First-principles data

With HISS, we obtain for a (311)-oriented L12 MnNi3 surface in Pm-3m, No. 221 (5.3 Å thick) a magnetization M of 1.69 μB/atom.
Calculations on a sheet of AlSiTe in R-3m (1 layer) with r2SCAN+rVV10 yield an average distance from each atom to its closest neighbor of 2.498 Å, an out-of-plane distance between the outermost atoms of 8.182 Å and a lattice constant a of 3.994 Å.
With r²SCAN, we obtain for the titanium palladium germanide TiPdGe in F-43m, No. 216 a lattice constant a of 5.917 Å.
Calculations on a neutral Sb vacancy (site 2 of 3) in Al6AsSb5 in Pmm2 (48-atom cell, from the pure elements) with HSE06 (remark: doubtful: it includes the strain energy of another functional's geometry) yield a defect formation energy of 4.16 eV.
Calculations on a (001)-oriented LiTiSi2O6 surface in C2/c, No. 15 (9.9 Å thick) with r2SCAN+D3(BJ) yield a theoretical band-gap energy of 1.02 eV.
Calculations on a (11-20)-oriented Y3AsS2 surface in P-3m1, No. 164 (9.8 Å thick) with PET-MAD-S 1.6 (machine-learned potential) yield a surface formation energy of 1.25 J m-2.
Calculations on the thallium palladium selenide Tl2Pd3Se4 in Fmmm, No. 69 with LAK (remark: doubtful: it includes the strain energy of another functional's geometry) yield a formation enthalpy of -0.45 eV atom⁻¹.
Calculations on a silver dopant on a cadmium site (site 2 of 2) in magnesium cadmium selenide MgCdSe2 in Cm, No. 8 (substitution level 1/8) with PBEsol (remark: doubtful: it relaxed to a cell whose proportions differ from the given one's by over 8%) yield a net spin magnetic moment per cell of 0.591 μ_B and a maximum site-projected spin moment of 0.088 μ_B.